Task: estimate the HSE03 result for PbMgSnS3 in P3m1.
Answer: computed smallest direct gap 0.755 eV

Task: estimate the hybrid DFT (HSE06) result for rock-salt PbSe (shear strain of +4.5% between the [110] and [001] directions).
Answer: computed smallest direct gap 0.750 eV, energy relative to the unstrained cell 3.534 meV/atom and shear stress 0.856 GPa
When unstrained PbSe (rocksalt, Fm-3m) is measured, the smallest direct gap is 0.29 eV (300 K).